First-principles data

Calculations on In2CdTe4 (I-42m) with r2SCAN+rVV10 yield a principal component of the electric field gradient at the tellurium site of -25.9 ×10²¹ V/m² and an EFG asymmetry parameter η at the Te site of 0.50.
With r2SCAN+rVV10, we obtain for C11H6Li2N6O (Ima2) an electron effective mass along a of 2.2 m0, an electron effective mass along c of 20 m0 and an electron m* (∥ b) of 29 m0.
With r2SCAN shifted to the HSE06 gap, we obtain for CaScGaS4 (Imma) a real part of the refractive index for E ∥ a at 589 nm of 2.56, a b-axis refractive index at 589 nm of 2.59 and a refractive index n in the crystallographic c direction at λ = 589 nm of 2.62.
With r2SCAN+rVV10 shifted to the HSE06 gap, we obtain for C39H31NO4S (P1) a photon energy at which the direct absorption coefficient reaches 1 μm⁻¹ of 3.28 eV, a theoretical absorption threshold measured from the band-gap energy of 0.01 eV, a photon energy at which the direct absorption coefficient reaches 10 μm⁻¹ of 3.28 eV, a direct contribution to the absorption coefficient at 589 nm of 0.00 per μm and a photovoltaic efficiency limit of a 0.5 μm film from direct optical transitions of 1.4 %.